ScSiSe3 (space group R-3), H interstitial
functional: r²SCAN+rVV10 with HSE06 band edges
transition level ε(+/-) measured from the VBM: 1.26 eV
transition level ε(+/-) measured down from the CBM: 0.78 eV